Computed values

B2GP-PLYP-D3(BJ)//ωB97X-D3(BJ) run on gas-phase dissociation Mo(CO)3(CNMe) → Mo(CO)3 + CNMe, CNMe: methyl isocyanide (remark: not checked against measurements) finished: ΔE_diss(0 K) = 1.89 eV
r2SCAN-D4//ωB97X-D3(BJ) run on reaction ClNO(g) → NO(g) + Cl(g) (remark: not checked against measurements) finished: ΔE_diss(0 K) = 1.90 eV